Task: estimate the PBE result for a (112̄0) slab of Cd₂AsI (R3m) (6.7 Å film).
Answer: E_vac − E_CBM 3.72 eV

Task: estimate the PBEsol result for a (010) slab of beta-NaFeO2-type lithium thiogallate (11.8 Å film).
Answer: E_vac − E_CBM 3.50 eV

Task: estimate the PBEsol result for palladium monosilicide (Pmmn).
Answer: E_f -0.59 eV per atom
As measured, PdSi (Pnma) has a formation enthalpy of -57.8 kJ/mol.

Task: estimate the PBE result for a (100) slab of ordered Hf₀.₅Ti₀.₅O₂ (P4̄2₁m) (4.8 Å film).
Answer: calculated band gap 3.62 eV
When Hf0.5Ti0.5O2 (orthorhombic, Pbcn) is measured, the optical gap is 3.42 eV (film, annealed, indirect allowed transition, XPS Hf:Ti 0.38:0.62, optical absorption).

Q: What does PBEsol give for a (101̄0) slab of TiNbRu₄Al₂ (R3̄m) (3.7 Å film)?
A: The surface energy γ is 2.97 J m⁻².

Q: What does LAK give for RuPd (P4/mmm)?
A: The out-of-plane (c-axis) ρλ product is 4.215 10⁻¹⁶ Ω m² and the alloy formation energy referenced to the Fm3̄m phases of palladium and ruthenium is 270.3 meV atom⁻¹.

Q: What does PBEsol give for Mg₆TeSe₅ (P31m)?
A: The mean atomic volume is 27.2 A^3/atom.

Q: What does PET-MAD-S 1.6 (machine-learned potential) give for a (001) slab of Zr₂N (P4₂/mnm) (6.6 Å film)?
A: The surface energy γ is 2.34 J m⁻².

Task: estimate the WC result for a (100) slab of FeNiB₂ (Pmn2₁) (9.2 Å film) (remark: doubtful).
Answer: workfunction 5.18 eV

Q: What does PBEsol give for a (100) slab of Ti₂PtPdSi₂ (Pmn2₁) (3.8 Å film) (remark: doubtful: the gap is so narrow that the bands may be crossed or inverted)?
A: The calculated minimum vertical band gap is 0.116 eV.

Q: What does LDA give for the (100) surface of Ir3Ni2 (C2/m) (11.3 Å film) (remark: doubtful: it includes the strain energy of another functional's geometry)?
A: The surface energy γ is 3.59 J m⁻².

Q: What does PBEsol give for a neutral native N interstitial in B₆PN₅ (P31m) (36-atom cell)?
A: The maximum host-atom displacement is 0.587 angstrom.

Task: estimate the revTPSS result for a (0001) film of Si3N4 (about 7 Å thick).
Answer: E_vac − E_CBM 3.72 eV

Q: What does rev-vdW-DF2 give for PtCu₂ (I4/mmm)?
A: The density of states within about 0.2 eV of the Fermi energy is 0.370 states/eV per atom and the average Fermi velocity is 7.963 10⁵ m/s.

Q: What does PBEsol give for Nb-site Sn in ordered Ta₀.₅Nb₀.₅C (Pmma) (1 in 8)?
A: The substitution energy is 5.65 eV.

Q: What does LDA give for a thin film exposing the (001) face of lead(II) sulfide (about 15 Å thick)?
A: The unit-cell edge length a is 4.138 angstrom, the average nearest-neighbor distance ⟨dNN⟩ is 2.794 angstrom and the out-of-plane distance between the outermost atoms is 11.48 angstrom.